α-cristobalite SiO2(101) with 4.9 single silanols per nm², band of the C-H stretch of CH2 bonded to C and N (the 3rd highest in wavenumber of 3 such; 2 modes per cell) at the reacting site after the step O-H* + SiMe3(NC4H8) → O-SiMe2(NC4H8)* + CH4, 1.6 nm² cell by DFT-PBEsol (remark: not checked against measurements; the product may have lower forms; rough, from few k-points) => IIR per cell (in-plane, x + y) 24 km/mol